We ran r²SCAN on S2 Se1 Zn3 (space group Cc, No. 9) and found that its highest thickness-shear piezoelectric coupling K² is 0.2 %, its maximum e31,f is 0.08 C m⁻² and its maximum energy harvesting figure of merit is 0.1 GPa.

When As1 Ca2 Mg1 P1 (space group Cmc21, No. 36) is calculated with r²SCAN, the highest thickness-shear piezoelectric coupling K² is 2.1 %, the maximum e31,f is 0.42 C m⁻² and the maximum energy harvesting figure of merit is 1.4 GPa.

When As4 Si1 Sn1 Zn2 (space group I-42m, No. 121) is calculated with r²SCAN, the highest thickness-shear piezoelectric coupling K² is 0.1 %, the maximum e31,f is 0.10 C m⁻² and the maximum energy harvesting figure of merit is 0.1 GPa.

We ran r²SCAN+rVV10 and r²SCAN on Al2 Mg1 Te4 (space group I-42m, No. 121) and found that its highest thickness-shear piezoelectric coupling K² is 0.7 %, its maximum e31,f is 0.13 C m⁻² and its maximum energy harvesting figure of merit is 0.23 GPa.

We ran r²SCAN on Be2 Ge1 P4 Sn1 (space group I-4, No. 82) and found that its highest thickness-shear piezoelectric coupling K² is 0.1 %, its maximum e31,f is 0.09 C m⁻² and its maximum energy harvesting figure of merit is 0.1 GPa.

When ZrCoBi (space group F-43m) is calculated with r²SCAN, the highest thickness-shear piezoelectric coupling K² is 4.3 %, the maximum e31,f is 1.05 C m⁻² and the maximum energy harvesting figure of merit is 4.3 GPa.

When Al1 In1 Mg1 S4 (space group I-4, No. 82) is calculated with r²SCAN, the highest thickness-shear piezoelectric coupling K² is 3.9 %, the maximum e31,f is 0.29 C m⁻² and the maximum energy harvesting figure of merit is 1.2 GPa.

When Al2 Ga1 O12 P3 (space group C2, No. 5) is calculated with r²SCAN, the highest thickness-shear piezoelectric coupling K² is 3.9 %, the maximum e31,f is 0.26 C m⁻² and the maximum energy harvesting figure of merit is 1.5 GPa.

We ran r²SCAN on orthorhombic lanthanum dititanate (space group Cmc21, No. 36) and found that its highest thickness-shear piezoelectric coupling K² is 17.0 %, its maximum e31,f is 4.03 C m⁻² and its maximum energy harvesting figure of merit is 29.7 GPa.

We ran r²SCAN on Ba1 Ga2 S6 Si1 (space group P1, No. 1) and found that its highest thickness-shear piezoelectric coupling K² is 4.5 %, its maximum e31,f is 0.36 C m⁻² and its maximum energy harvesting figure of merit is 1.2 GPa.